With r2SCAN ΔSCF on r2SCAN+rVV10 geometries, we obtain for a surface Rh atom (bonded to 9 Rh, and to Si of the adsorbate; level with the adsorbate-free surface's top heavy atom; one of 2 alike) beside reacted SiBr4 (split into BrSi (on Rh) and 3 × Br (on Rh)) on pristine rhodium (111) substrate (surface coverage 1.01 nm⁻²) (remark: its lab check passed, but had no case like this; other products may be lower) a core-level Rh 3d5/2 binding energy (from the Fermi level, calibrated to one measured line) of 306.97 eV, a core-level Rh 3d5/2 binding-energy shift (relative to the substrate's own line) of -0.25 eV, an initial-state part of the Rh 3d5/2 shift (relative to the substrate's own line) of -0.47 eV and a final-state (screening) part of the Rh 3d5/2 shift (relative to the substrate's own line) of 0.22 eV.